Task: estimate the r²SCAN result for an O atom (bonded to 1 In, 2 Ga and 1 Zn; 3.16 Å from the defect) at an O vacancy (charge 0; the missing O was bonded to 2 In and 1 Ga; nearest metals Ga at 1.7 Å, In at 1.9 Å, In at 2.7 Å, In at 3.5 Å and In at 3.6 Å) in InGaZnO<sub>4</sub> with an amorphous structure (remark: not checked against measurements; a learned potential made the glass; with the core hole its sign may differ).
Answer: initial-state O 1s binding-energy shift (relative to its element's mean in the defect-free film) 0.07 eV and initial-state O 1s binding-energy shift (relative to the same atom without the defect) 0.14 eV